DFT results

vapor-phase V(NH2)3 splitting into neutral V(NH2)2 and NH2 fragments by ωB97M-V//ωB97X-D3(BJ) (remark: not checked against measurements) → bond cleavage energy at 0 K 3.40 eV
amorphous In-Zn-O with In:Zn = 1:3, O atom (bonded to 1 In and 3 Zn at 1.92 to 2.13 Å), defect-free, quenched sample 1 by r2SCAN with semicore states (remark: such values missed their lab check; a learned potential made the glass) → ¹⁷O C_Q -2.94 MHz
Al–Ga co-doped polar o-phase Hf0.5Zr0.5O2 (Pca2_1) with Al on 3.12% and Ga on 3.12% of cation sites, compensated by vacancies on 1.56% of O sites, stress-free, one quasi-random Hf15Zr15AlGaO63 cell, uniform polarization reversal through the tetragonal structure by PBEsol (remark: the same calculation in r2SCAN+rVV10 missed its lab check; the tetragonal structure is distorted; real films switch at far lower fields) → forward intrinsic coercive field (maximum-slope estimate from the switching path) 8.6 MV/cm, theoretical intrinsic coercivity from the steepest slope of the polarization-reversal path, backward 5.8 MV/cm
gaseous AlH2F, name: fluorodihydridoaluminium by ωB97M-V without VV10//ωB97X-D3(BJ) → μ_tot 1.41 D
monoclinic HfO2 (space group P2_1/c, monoclinic), substitutional F on the O site adjacent to N in an interstitial position, charge 0, on the O site with 3 Hf at 2.04 to 2.14 Å, atom: F with 3 Hf at 2.18 to 2.24 Å and 6 O at 2.28 to 2.65 Å, part of the defect by HSE06 ΔSCF on r2SCAN geometries (remark: such values missed their lab check, which had only other elements) → ΔE_B(F 1s) relative to F_O (q = +1) -0.79 eV
antipolar o-HfO2 (Pbca) with 3.12% Pb cation substitution compensated by 1.56% vacancies on the O sublattice, stress-free, one quasi-random Hf31PbO63 cell by r2SCAN+rVV10 → crystal volume per cation-sublattice site 33.07 Å³
β-Ga2O3 (space group C2/m, monoclinic), substitutional Cr on the Ga site, charge +2, spin 1/2, on the Ga site with 4 O at a mean 1.84 Å, about Cs symmetry, nucleus: Ga with 4 O at 1.82 to 1.92 Å, 3.06 Å from the atom with the most spin, mean of 2 alike by HSE06 (remark: the isotropic part lacks core polarization) → principal value of A(⁶⁹Ga) closest to zero 34.5 MHz, gallium-69 hyperfine parameter along the principal axis of second-strongest coupling 34.6 MHz, gallium-69 hyperfine parameter along the principal axis of strongest coupling 44.3 MHz
scission of CH3N* into CH2N* and H* on the (011) face of IrSi terminated by Si (axes b < a < c) by optB88-vdW//rev-vdW-DF2 (remark: not checked against measurements) → ΔE_r (each adsorbed species calculated separately) -0.07 eV
single Mo adatom on Mo(110) under 1.5% biaxial tensile strain by transition-state theory on PBEsol with r2SCAN+rVV10's prefactor (remark: not checked against measurements) → adatom hop rate per path along the easy diffusion direction at 25 °C 120 s⁻¹, adatom hop rate per path along the easy diffusion direction at 100 °C 14000 s⁻¹, adatom hop rate per path along the easy diffusion direction at 250 °C 2.9e+06 s⁻¹, adatom hop rate per path along the easy diffusion direction at 400 °C 5.7e+07 s⁻¹
interstitial chlorine in amorphous indium gallium zinc oxide (In:Ga:Zn = 4:2:3), Fermi level at the conduction band minimum, against ½Cl2 by HSE06 (remark: a learned potential made the glass; not checked against measurements) → std. dev. of formation energy over sites, q = -1 0.48 eV
clean silicon (001) 2×1 surface under an equibiaxial in-plane strain of +3.0%, reaction Pb (adatom) + Si (top layer) → Pb (top layer) + Si (adatom) (an adatom's exchange into the top layer), 2.51 nm² cell by r2SCAN+rVV10 → zero-point correction to ΔE_rxn -0.01 eV
MoClBr2⁺ + Cl + 2e⁻ channel in electron ionization of gaseous MoCl2Br2 by CCSD(T)//ωB97X-D3(BJ) (remark: not checked against measurements; some of this molecule's thresholds have a large triples correction) → reaction threshold energy from thermochemistry at 0 K 12.12 eV